Simulation summary

We ran HSE on LiBaBiICl$_5$ (space group P1, #1) (remark: doubtful: it includes the strain energy of another functional's geometry) and found that its mixing energy relative to LiBaBiCl$_6$ and LiBaBiI$_6$ in the P312 structure is 0.279 meV atom⁻¹.
We ran r²SCAN on LiBaBiI$_3$Cl$_3$ (space group P1, #1) (remark: doubtful: the cell and its end members may not have kept one structure) and found that its mixing energy relative to LiBaBiCl$_6$ and LiBaBiI$_6$ in the P312 structure is -7.096 meV atom⁻¹.